DFT results

r2SCAN meta-GGA gives CdCa4Si7 (P-6m2) a density of 3.05 g/cm^3, an energy relative to the most stable decomposition products of 58 meV per atom, a cohesive energy of 3.88 eV/atom and a DOS at the Fermi level of 0.38 per eV per atom.